| crystal | symmetry | case | functional | remark | result |
|---|---|---|---|---|---|
| CsPrS2 | R-3m | P on S's site | r2SCAN+rVV10 with HSE06 band edges | further charges may be stable; 4f levels left out | ε(0/3+) − E$_v$ 0.87 eV; E$_c$ − ε(0/3+) 2.14 eV; ε(−/0) − E$_v$ 1.40 eV; E$_c$ − ε(−/0) 1.60 eV |
| Zn4V2O9 | P21 | interstitial O | r2SCAN with HSE06 band edges | - | ε(0/+) − E$_v$ 0.80 eV; E$_c$ − ε(0/+) 3.19 eV; ε(−/0) − E$_v$ 2.30 eV; E$_c$ − ε(−/0) 1.70 eV; ε(2−/−) − E$_v$ 2.30 eV; E$_c$ − ε(2−/−) 1.69 eV |
| chalcopyrite InAlAs$_2$ | - | Mg-on-Al substitution | r2SCAN+rVV10 with HSE06 band edges | - | ε(−/0) − E$_v$ 0.04 eV; E$_c$ − ε(−/0) 1.60 eV |
| nowackiite (Cu$_6$Zn$_3$As$_4$S$_{12}$) | - | Zn on the Cu site, site 9b, x/a = 0.04, y/b = 0.59, z/c = 0 | r2SCAN with HSE06 band edges | further charges may be stable | ε(−/+) − E$_v$ 0.98 eV; E$_c$ − ε(−/+) 0.66 eV |
| BaNbSbO6 | P-31c | Eu on Ba's site | HSE06 hybrid DFT | - | ε(0/+) − E$_v$ 2.67 eV; E$_c$ − ε(0/+) 1.54 eV |
| indium monosulfide | R3m | interstitial H | HSE06 hybrid DFT | - | ε(−/+) − E$_v$ 1.27 eV; E$_c$ − ε(−/+) 0.39 eV |
| HgIn$_4$P$_4$S | R3m | N-on-S substitution | HSE06 hybrid DFT | further charges may be stable | ε(−/+) − E$_v$ 0.14 eV; E$_c$ − ε(−/+) 1.02 eV |
| ZnGaAsS | R3m | Si-on-Ga substitution | HSE06 hybrid DFT | - | ε(0/+) − E$_v$ 1.90 eV; E$_c$ − ε(0/+) 0.02 eV |
| gallium arsenide | - | complex of a Cu-on-Ga substitution and a S-on-As substitution | HSE06 hybrid DFT | - | ε(−/0) − E$_v$ 0.23 eV; E$_c$ − ε(−/0) 1.12 eV |
| YBi(PO4)2 | I-4m2 | interstitial H | DD-RSH-CAM | - | ε(−/+) − E$_v$ 4.92 eV; E$_c$ − ε(−/+) 2.74 eV |
| KLi$_4$NbO$_5$ | P$\bar{1}$ | N-on-O substitution, atomic position 2i: 0.42, 0.71, 0.87 | DD-RSH-CAM | further charges may be stable | ε(2+/3+) − E$_v$ 2.11 eV; E$_c$ − ε(2+/3+) 5.49 eV; ε(+/2+) − E$_v$ 2.67 eV; E$_c$ − ε(+/2+) 4.93 eV; ε(0/+) − E$_v$ 2.93 eV; E$_c$ − ε(0/+) 4.67 eV |
| monoclinic HfO2 | P21/c | Ba on Hf's site next to La on Hf's site | HSE06 hybrid DFT | the host may rearrange around Ba_Hf–La_Hf(0); the host may rearrange around Ba_Hf–La_Hf(-1) | ε(−/0) − E$_v$ 0.86 eV; E$_c$ − ε(−/0) 4.82 eV |
| Li$_2$Mg$_2$P$_3$O$_9$N | P2$_1$3 | O vacancy, site 12b, x/a = 0.01, y/b = 0.89, z/c = 0.21 | HSE06 hybrid DFT | further charges may be stable | ε(0/2+) − E$_v$ 2.67 eV; E$_c$ − ε(0/2+) 4.79 eV; ε(−/0) − E$_v$ 6.09 eV; E$_c$ − ε(−/0) 1.37 eV; ε(2−/−) − E$_v$ 6.63 eV; E$_c$ − ε(2−/−) 0.83 eV |
| MgZrIrIn | F-43m | B on In's site | r2SCAN with HSE06 band edges | - | ε(−/0) − E$_v$ 0.92 eV; E$_c$ − ε(−/0) 0.19 eV |
| Mg2InPN4 | Pmn21 | Al on Mg's site | HSE06 hybrid DFT | - | ε(0/+) − E$_v$ 3.17 eV; E$_c$ − ε(0/+) 0.05 eV |
| B4 magnesium selenide | - | Ce-on-Mg substitution | r2SCAN+rVV10 with HSE06 band edges | further charges may be stable | ε(+/2+) − E$_v$ 0.26 eV; E$_c$ − ε(+/2+) 3.42 eV; ε(0/+) − E$_v$ 3.34 eV; E$_c$ − ε(0/+) 0.35 eV |
| chalcopyrite zinc silicon arsenide | I$\bar{4}$2d | Al-on-Si substitution | HSE06 hybrid DFT | - | ε(−/0) − E$_v$ 0.03 eV; E$_c$ − ε(−/0) 1.74 eV |
| ZnIn$_2$Te$_3$Se | P1 | F-on-Te substitution, Wyckoff site 1a, x = 0.64, y = 0.14, z = 0.26 | r2SCAN+rVV10 with HSE06 band edges | - | ε(−/+) − E$_v$ 0.85 eV; E$_c$ − ε(−/+) 0.79 eV |
| Sb$_4$(P$_2$Se$_6$)$_3$ | P2$_1$/c | Se vacancy, at (0.13, 0.15, 0.06) on a 4e lattice site | HSE06 hybrid DFT | - | ε(0/2+) − E$_v$ 0.39 eV; E$_c$ − ε(0/2+) 1.68 eV; ε(−/0) − E$_v$ 1.80 eV; E$_c$ − ε(−/0) 0.27 eV; ε(2−/−) − E$_v$ 1.86 eV; E$_c$ − ε(2−/−) 0.21 eV |
| magnesium oxide | - | complex of a N-on-O substitution and a N-on-O substitution | r2SCAN meta-GGA | N_O–N_O(+4) may not be converged | ε(3+/4+) − E$_v$ -0.44 eV |
| SrP$_3$ | C2/m | P vacancy, atomic position 4i: 0.33, 0, 0.34 | DD-RSH-CAM | further charges may be stable | ε(0/+) − E$_v$ 0.95 eV; E$_c$ − ε(0/+) 0.03 eV |
| SrGa$_2$Ge$_2$O$_8$ | P2$_1$/c | N-on-O substitution, at (0.26, 0.63, 0.0) on a 4e lattice site | DD-RSH-CAM | further charges may be stable | ε(+/3+) − E$_v$ 2.53 eV; E$_c$ − ε(+/3+) 5.07 eV; ε(0/+) − E$_v$ 3.27 eV; E$_c$ − ε(0/+) 4.33 eV; ε(−/0) − E$_v$ 5.08 eV; E$_c$ − ε(−/0) 2.52 eV |
| Sc$_2$(SeO$_3$)$_2$(SeO$_4$) | P2$_1$/c | Se vacancy, at (0.29, 0.1, 0.05) on a 4e lattice site | DD-RSH-CAM | - | ε(0/+) − E$_v$ 3.24 eV; E$_c$ − ε(0/+) 4.50 eV; ε(−/0) − E$_v$ 4.13 eV; E$_c$ − ε(−/0) 3.61 eV; ε(2−/−) − E$_v$ 4.92 eV; E$_c$ − ε(2−/−) 2.82 eV |
| Hf$_3$GeO$_8$ | P$\bar{4}$3m | Ge self-interstitial | HSE06 hybrid DFT | - | ε(2+/4+) − E$_v$ 3.32 eV; E$_c$ − ε(2+/4+) 2.78 eV; ε(0/2+) − E$_v$ 3.63 eV; E$_c$ − ε(0/2+) 2.48 eV; ε(−/0) − E$_v$ 4.15 eV; E$_c$ − ε(−/0) 1.96 eV |